Zn5S4Te in I-4, (100) surface, 17.4 Å film; BEEF-vdW (remark: doubtful: it includes the strain energy of another functional's geometry); surface energy σ: 0.8 J/m^2
Sr2CdSb2 in Cmc21, (010) surface, 8.8 Å film; PBEsol; CBM depth below vacuum: 2.4 eV
BiIn4 in C2/m, no. 12, (001) facet, film 5.5 angstroms in thickness; PBEsol; surface energy σ: 0.4 J/m^2
Al5CuRu4 in P4/mmm, no. 123, (101) facet, film 11.8 angstroms in thickness; PET-OMAD-S (machine-learned potential); surface energy σ: 2.6 J/m^2
Ag2Pt3 in I4/mmm, no. 139, (110) facet, film 3.9 angstroms in thickness; r²SCAN+D3(BJ)+SOC (remark: doubtful: it includes the strain energy of another functional's geometry); surface energy σ: 2.1 J/m^2
Rh7Ga in Fm-3m, Cd substituting for Ga, 1 in 4; r2SCAN; unit cell dimension a: 7.623 Å; average of the 12 shortest interatomic distances from the doping site: 2.749 Å; change in average atomic volume: 1.021 %
Ir5Sc2B4 in Fmmm, no. 69; r2SCAN; electronic density of states near the Fermi level (within about 0.4 eV): 0.294 states/eV per atom
ZnAl4As4Se in R3m; LDA (remark: doubtful); electron effective mass m*: 0.11 m_e